Calculations on SnGe4O9 (C2) with MACE-MPA-0 (machine-learned potential) yield a heat of formation of -1.73 eV per atom.

Calculations on monoclinic copper(II) metaborate (C2/c, No. 15) with DFT-PBEsol (remark: not the ground state) yield a heat of formation of -1.87 eV per atom.

Calculations on tetragonal ordered Ba$_{0.75}$Sr$_{0.25}$ (P4/mmm, No. 123) with DFT (r2SCAN) yield a heat of formation of 0.01 eV per atom.

With BEEF-vdW, we obtain for tetragonal LiCdPS$_4$ (I-4, No. 82) a heat of formation of -0.70 eV per atom.

Calculations on LuGaAl2Se6 (R3m) with DFT-PBEsol yield a heat of formation of -0.97 eV per atom.

With DFT-PBEsol, we obtain for triclinic K$_6$B$_2$AsP$_3$ (P1, No. 1) a heat of formation of -0.36 eV per atom.

With DFT-PBEsol, we obtain for rhombohedral Ag$_2$Cu$_3$Al$_3$ (R32, No. 155) a heat of formation of -0.07 eV per atom.

Calculations on monoclinic CoAsO$_4$ (C2/m, No. 12) with rVV10 yield a heat of formation of -1.19 eV per atom.

With PET-MAD-S 1.6 (machine-learned potential), we obtain for trigonal Zr$_2$Nb$_2$CN (P3m1, No. 156) a heat of formation of -0.88 eV per atom.

Calculations on trigonal sodium hexafluorostannate(IV) (P-31m, No. 162) with DFT (r2SCAN) yield a heat of formation of -2.93 eV per atom.

With rev-vdW-DF2, we obtain for orthorhombic PbSi$_2$CGe$_2$ (Imm2, No. 44) (remark: doubtful: it includes the strain energy of another functional's geometry) a heat of formation of 0.43 eV per atom.

With RPA@r²SCAN, we obtain for WNbS2Se2 (P-6m2) a heat of formation of -0.90 eV per atom.

With hybrid DFT (HSE06), we obtain for Ti2Hf3CN4 (P-6m2) (remark: doubtful: it includes the strain energy of another functional's geometry) a heat of formation of -1.13 eV per atom.

With DFT (LDA), we obtain for tetragonal CuBS$_2$ (I-42d, No. 122) a heat of formation of -0.51 eV per atom.

Calculations on orthorhombic HfTi$_2$Fe$_3$Al$_6$ (Imm2, No. 44) with rev-vdW-DF2 (remark: doubtful: it includes the strain energy of another functional's geometry) yield a heat of formation of -0.36 eV per atom.

Calculations on cubic K$_2$Pt (Fm-3m, No. 225) with DFT (r2SCAN) yield a heat of formation of -0.03 eV per atom.